When AlCl* → Al* + Cl* on W(110) is calculated with r2SCAN+rVV10//rev-vdW-DF2 (remark: this method puts whole depositions too far uphill), the ΔEr (each adsorbed species calculated separately) is -0.20 eV.
When the reaction Zn-O + HF → Zn-F + H-O of one molecule with one Zn-O bond in amorphous InGaZnO4 (lowest found in a search over such bonds) is calculated with rev-vdW-DF2 on r2SCAN+rVV10 geometries (remark: the same calculation in r2SCAN+rVV10 missed its lab check on reaction energies; a learned potential made the glass; the search is unsure in glasses with a metal; includes a lasting rearrangement of the glass), the reaction energy relative to the gas-phase molecule and the pristine glass (negative = exothermic) is -1.04 eV.
When the reaction Si2H6(g) → Si2H5* + H* (dissociative adsorption; Si2H5 goes to the Ga atom and H to the Si atom) at the two atoms of one dimer (bare Si and bare Ga) on bare Si(001)-2×1 surface (surface supercell of 2.36 nm²) is calculated with rev-vdW-DF2//r2SCAN+rVV10 (remark: not checked against measurements; one fragment hasn't reached its own site; other bonds change too), the reaction energy from separated reactants to product is -0.72 eV.
When the reaction HCOOH* → HCO* + OH* on Mo(110) precovered with 5.3 Cl per nm² (1.12 nm² cell) is calculated with RPBE//rev-vdW-DF2 (remark: not checked against measurements; the layer rearranges into a higher form than its reference, and a lower one may exist), the ΔEr (each adsorbed species calculated separately) is -1.18 eV.
We ran HSE06-D3(BJ)//r2SCAN+rVV10 on the reaction [C2H2N3]* + HfCp(NMe2)3 → NMe2* + [C2H2N3]Hf(C5H5)(NMe2)2 (HfCp(NMe2)3 = (cyclopentadienyl)tris(dimethylamido)hafnium) at a full inhibitor layer of 1,2,4-triazole (bound by triazole + OH* → C2H2N3* + H2O; 3.4 per nm²) on amorphous SiO2 film surface with an areal OH density of 4.1/nm² (supercell area of 1.45 nm²) (remark: not checked against measurements; one patch of a glass that a learned potential made; the by-product is still bonded; the slab has a lower form) and found that its energy of the intermediate complex still containing the by-product with respect to the isolated reactants is -1.01 eV.
When the reaction IrCl(CO)2* → IrCl(CO)* + CO* on Ir(111) precovered with 3.9 CO per nm² (1.03 nm² cell) is calculated with RPBE//rev-vdW-DF2 (remark: this method puts whole depositions too far uphill), the ΔEr (each adsorbed species calculated separately) is -0.17 eV.
We ran rev-vdW-DF2 on cleavage of SiCl2CH2CHCH2* into CH2CHCH2* and SiCl2* on PtSi(011) terminated by Si (axis convention b < a < c) (remark: not checked against measurements) and found that its ΔEr (each adsorbed species calculated separately) is 0.25 eV.
We ran rev-vdW-DF2//r2SCAN+rVV10 on the reaction [C4H4N]* + Ru(tmm)(CO)3 → [C4H4N]Ru(tmm)(CO)2* + CO (Ru(tmm)(CO)3 = tricarbonyl(trimethylenemethane)ruthenium) at a full inhibitor layer of pyrrole (bound by pyrrole → C4H4N* + ½ H2; 3.9 per nm²) on clean TiN(100) surface (supercell area of 1.78 nm²) (remark: not checked against measurements; other bonds change too) and found that its adsorbed-product state energy with respect to the isolated reactants is 0.81 eV and its ΔE_rxn (separated reactants → separated products) is 0.97 eV.
We ran rev-vdW-DF2 on CH3OH* → CH3* + OH* on Al/Co-terminated CoAl(110) (remark: not checked against measurements) and found that its ΔEr (each adsorbed species calculated separately) is -1.26 eV.
When the reaction Ru(tmm)(CO)3 → Ru(tmm)(CO)2* + CO* (Ru(tmm)(CO)3 = tricarbonyl(trimethylenemethane)ruthenium) at a full inhibitor layer of (dimethylamino)trimethylsilane (bound by SiMe3(NMe2) → SiC5H14N* + ½ H2; 1.8 per nm²) on bare Pt(111) (1.67 nm² cell) is calculated with r2SCAN+rVV10 (remark: not checked against measurements; the inhibitors move aside, over an unknown barrier), the adsorbed-product state energy with respect to the isolated reactants is -2.09 eV.
When the reaction P-O + H2O → P-OH + H-O of one molecule with one P-O bond in borophosphosilicate glass with three B and two P to 14 Si (modelled as Si28B6P4O75) (at one 1.57 Å bond picked as typical, with the attacked P bonded to 4 O, and the leaving O to 1 P and 1 Si at an angle of 127° to the bond) is calculated with r2SCAN on r2SCAN+rVV10 geometries (remark: the same calculation in r2SCAN+rVV10 missed its lab check on reaction energies; the glass is a bond-switching model), the reaction energy relative to the gas-phase molecule and the pristine glass (negative = exothermic) is -0.22 eV.
When the reaction Ru(EtCp)2 → C14H17Ru* + H* (by C-H scission; Ru(EtCp)2 = bis(ethylcyclopentadienyl)ruthenium) at a full inhibitor layer of bis(dimethylamino)dimethylsilane (bound by SiMe2(NMe2)2 → SiC6H17N2* + ½ H2; 1.9 per nm²) on clean (0001) facet of Ru (supercell area of 1.57 nm²) is calculated with rev-vdW-DF2//r2SCAN+rVV10 (remark: not checked against measurements; the inhibitors move aside, over an unknown barrier), the adsorbed-product state energy with respect to the isolated reactants is -0.16 eV.
We ran r2SCAN+rVV10//rev-vdW-DF2 on the dissociation of adsorbed CH3 into adsorbed CH2 and H on Ni/Si-terminated NiSi(010) (b < a < c setting) (remark: not checked against measurements) and found that its ΔEr (each adsorbed species calculated separately) is -0.12 eV.
We ran r2SCAN+rVV10 on the reaction F* + H* → HF(g) (recombinative desorption) at neighbouring atoms of two dimers in one row (Ge-F and Ge-H) on Si(001) 2×1 surface without co-adsorbates (surface supercell of 2.36 nm²) (remark: not checked against measurements; a state with two lone dangling bonds may have a lower, spin-polarized form) and found that its overall reaction energy, products separated is 1.54 eV, its energy change of reaction up to the adsorbed products is 1.21 eV and its energy required to desorb the gaseous product is 0.33 eV.
When the reaction CH3C* → CH2C* + H* on Al-terminated Al3Ti(110) is calculated with rev-vdW-DF2 (remark: not checked against measurements), the ΔEr (each adsorbed species calculated separately) is 0.25 eV.
We ran RPBE//rev-vdW-DF2 on Al(CH3)2Cl2* → Al(CH3)Cl2* + CH3* on Al/Ni-terminated NiAl(110) (remark: this method puts whole depositions too far uphill) and found that its ΔEr (each adsorbed species calculated separately) is 0.04 eV.
We ran optB88-vdW//rev-vdW-DF2 on AlH(CH3)2(ads) → Al(CH3)2(ads) + H(ads) on RhAl(110) with mixed Al/Rh termination (remark: this method puts whole depositions too far uphill; a bond is so stretched that an adsorbate may be little more than its pieces) and found that its ΔEr (each adsorbed species calculated separately) is 0.12 eV.
When CCC* → C2* + C* on Si-terminated NiSi2(111) is calculated with rev-vdW-DF2 (remark: not checked against measurements), the ΔEr (each adsorbed species calculated separately) is 0.93 eV.
When the reaction Si-O + HF → Si-F + H-O of one molecule with one Si-O bond in a-SiOC (9 at.% C, H-free, Si42C10O64 supercell) (scission of a representative 1.61 Å bond, with 4 O around the attacked silicon and 2 Si subtending 122° at the leaving oxygen) is calculated with r2SCAN+rVV10 (remark: this method missed its lab check on reaction energies; the glass is a bond-switching model; the attacked bond doesn't fully break), the reaction energy relative to the gas-phase molecule and the pristine glass (negative = exothermic) is 0.06 eV.
When the etch step (*Si)3SiCl + HCl(g) → (*Si)2SiCl2 + *SiH (HCl breaking the Si-Si back bond) on Si(111), with one Cl on each top Si atom (1.15 nm² cell) is calculated with RPBE//r2SCAN+rVV10 (remark: not checked against measurements; other bonds change too), the reaction energy relative to the separated reactants is 2.06 eV.
When the TaF5 + AlCl3 → AlCl3F + TaF4 reaction with all species adsorbed on Al-terminated Al3Ta(110) is calculated with rev-vdW-DF2 (remark: this method puts whole depositions too far uphill), the ΔEr (each adsorbed species calculated separately) is -0.27 eV.
When the reaction SiCl2* → SiCl* + Cl* on Si/Ti-terminated Ti5Si3(0001) is calculated with RPBE//rev-vdW-DF2 (remark: not checked against measurements; the program warned about an electronic state; its magnetic state may differ from rev-vdW-DF2's), the ΔEr (each adsorbed species calculated separately) is -0.66 eV.
When the reaction [C6H8]H* + RuO4 → [C6H8]ORuO2(OH)* at a full inhibitor layer of 1-hexyne (bound by BuCCH → C6H9* + ½ H2; 6.1 per nm²) on clean (111) facet of Cu (supercell area of 1.48 nm²) is calculated with optB88-vdW//r2SCAN+rVV10 (remark: not checked against measurements), the adsorbed-product state energy with respect to the isolated reactants is -1.15 eV.
We ran RPBE//rev-vdW-DF2 on the step TaCl2* + H* → TaCl* + HCl* on TaSi2(10-12) with Si termination (remark: this method puts whole depositions too far uphill) and found that its ΔEr (each adsorbed species calculated separately) is 0.98 eV.
When HN(CH3)2(ads) → N(CH3)2(ads) + H(ads) on the Rh(111) surface is calculated with optB88-vdW//rev-vdW-DF2 (remark: not checked against measurements), the ΔEr (each adsorbed species calculated separately) is 0.21 eV.
We ran RPBE//rev-vdW-DF2 on the dissociation of adsorbed SiCl3CH3 to adsorbed CH3 and SiCl3 on Si-terminated HfSi(210) (lattice constants b < c < a) (remark: not checked against measurements) and found that its ΔEr (each adsorbed species calculated separately) is -0.08 eV.
We ran optB88-vdW//rev-vdW-DF2 on the reaction Al(C2H5)2(EtCp)* → Al(C2H5)2* + (EtCp)* on Al/Ir-terminated IrAl(110) (remark: this method puts whole depositions too far uphill) and found that its ΔEr (each adsorbed species calculated separately) is 0.06 eV.
We ran r2SCAN+rVV10//rev-vdW-DF2 on the reaction COH* → CO* + H* on Co/Si-terminated CoSi(100) (remark: not checked against measurements; the slab's lower magnetic state isn't used) and found that its ΔEr (each adsorbed species calculated separately) is -1.80 eV.
When the reaction O-H* + BuCHCH2 → O-(BuCHCH2·H)* (BuCHCH2 = 1-hexene) on amorphous HfO2 film surface with an areal OH density of 6.7/nm² (supercell area of 1.19 nm²) is calculated with r2SCAN+rVV10 (remark: not checked against measurements; includes a surface proton's move; one patch of a glass that a learned potential made), the reaction energy from the separated reactants to the adsorbed products, with the surface annealed is -0.75 eV.
When the reaction SiN(CH3)2* → N(CH3)2* + Si* on Si-terminated C49-TiSi2(021) (axes a < c < b) is calculated with r2SCAN+rVV10//rev-vdW-DF2 (remark: not checked against measurements), the ΔEr (each adsorbed species calculated separately) is -0.13 eV.
When CH2CH(ads) → C2H2(ads) + H(ads) on HfN(100) with mixed Hf/N termination is calculated with rev-vdW-DF2 (remark: not checked against measurements; the program warned about an electronic state), the ΔEr (each adsorbed species calculated separately) is 0.36 eV.
When the reaction cyclo[CCHCHCHCH]* → CHCHCHCCH* on Si-terminated MnP-type RhSi(011) (axes b < a < c) is calculated with RPBE//rev-vdW-DF2 (remark: not checked against measurements), the ΔEr (each adsorbed species calculated separately) is 0.83 eV.